Calculated properties

* appearance of Cl⁺ from gaseous GeCl3(NH2) under electron impact (co-products: GeCl2(NH2) + 2 e⁻): r2SCAN-D4//ωB97X-D3(BJ) (remark: not checked against measurements) thermochemical threshold energy at 0 K 16.77 eV
* amorphous Si3N4 surface with 4.3 NH2 nm⁻² and 4.3 NH nm⁻², reaction N-H* + AlMe2(OiPr) → N-AlMe2* + iPrOH (AlMe2(OiPr) = isopropoxodimethylaluminium), 1.16 nm² surface unit cell, gas-phase pressure of 10 Pa: transition-state theory on r2SCAN+rVV10 (remark: this method missed its lab check on sticking probabilities; a lower path may exist; its edge-sharing tetrahedra may be unusually reactive; one patch of a glass that a learned potential made; the slab has a lower form) log10 of the net rate per site in s⁻¹, ignoring competing reactions (150 °C) 3.4, log10 of the net rate per site in s⁻¹, ignoring competing reactions (250 °C) 4.3, log10 of the net rate per site in s⁻¹, ignoring competing reactions (350 °C) 4.3, log10 of the net rate per site in s⁻¹, ignoring competing reactions (450 °C) 4.2